Task: estimate the r²SCAN result for the (123) surface of Y3Zn9Al2 [Immm] (ending in 2 Zn over Zn).
Answer: work function 3.77 eV

Q: What does r2SCAN+rVV10 with HSE06 band edges give for tellurium-site fluorine in ordered Cd<sub>0.5</sub>Zn<sub>0.5</sub>Te [P3m1] (site 1a at 0 0 0.38, in the growth that favours it most)?
A: The formation energy with Fermi level at valence band top (charge +1) is 0.86 eV, the formation energy with Fermi level at valence band top (charge 0) is 2.43 eV and the formation energy with Fermi level at valence band top (charge -1) is 3.05 eV.

Q: What does r2SCAN with HSE06 band edges give for the calcium vacancy in Ba<sub>3</sub>Ca<sub>2</sub>Si<sub>2</sub>N<sub>6</sub> [C2/c]?
A: The transition level above valence band (-1/-2) is 0.93 eV and the transition level below conduction band (-1/-2) is 1.70 eV.

Q: What does r²SCAN give for the FeNi<sub>7</sub> (110) surface [Fm-3m] (a half-occupied layer of Ni termination above FeNi<sub>3</sub>)?
A: The moment within spheres of topmost atoms (Ni) is 0.88 μB and the moment within spheres of topmost atoms (Fe) is 3.27 μB.

Task: estimate the r2SCAN with HSE06 band edges result for strontium-site barium in beta-strontium imide.
Answer: zero phonon line (electron capture at charge +1) 2.95 eV, relaxation energy (electron capture at charge +1) 0.65 eV, mean phonon energy (electron capture at charge +1) 45 meV, lower bound on the Huang Rhys factor (electron capture at charge +1) 14.5, classical barrier to nonradiative capture (electron capture at charge +1) 2.02 eV and emission peak if radiative (electron capture at charge +1) 2.29 eV

Q: What does r²SCAN give for the Mg<sub>6</sub>Ge<sub>2</sub>Si (001) surface [Immm] (Mg<sub>2</sub>Ge termination above Mg<sub>2</sub>Si)?
A: The outer atoms move out from slab middle (Mg) is -0.10 Å and the outer atoms move out from slab middle (Ge) is 0.04 Å.

Q: What does r2SCAN+U+rVV10 give for CoBrF [C2/m]?
A: The exfoliation energy is 14.6 meV/Å², the exfoliation energy is 49 meV/atom, the layer ionisation energy is 6.82 eV, the layer electron affinity is 4.07 eV and the layer thickness between outermost nuclei is 3.19 Å.

Q: What does r2SCAN with HSE06 band edges give for hydrogen at an interstitial site in ordered Ba<sub>1.5</sub>Sr<sub>0.5</sub>ZnWO<sub>6</sub> [R3m] (remark: further charges may be stable)?
A: The zero phonon line (hole capture at charge 0) is 3.66 eV, the relaxation energy (hole capture at charge 0) is 0.98 eV, the mean phonon energy (hole capture at charge 0) is 74 meV, the lower bound on the Huang Rhys factor (hole capture at charge 0) is 13.2, the classical barrier to nonradiative capture (hole capture at charge 0) is 1.83 eV and the emission peak if radiative (hole capture at charge 0) is 2.68 eV.

Task: estimate the r2SCAN with HSE06 band edges result for Si on Ga's site in Ag2InGaS4 [I-4].
Answer: transition level above valence band (+1/0) 1.80 eV and transition level below conduction band (+1/0) 0.03 eV

Task: estimate the r²SCAN result for phosphorus-site sulfur paired with phosphorus-site oxygen in indium phosphide (InP) (remark: the host may rearrange around O_P–S_P(0)).
Answer: metastable transition level above valence band (+1/0) 0.67 eV

Q: What does HSE give for the Bi<sub>2</sub>Cu<sub>2</sub>O<sub>2</sub>TeS (100) surface [P4mm] (BiCuOTe termination above BiCuOS, from the bulk band edges)?
A: The ionization potential is 4.32 eV.

Task: estimate the r2SCAN+rVV10 result for Sb3AsS6 [Pmc21].
Answer: volume 24.0 Å³ per atom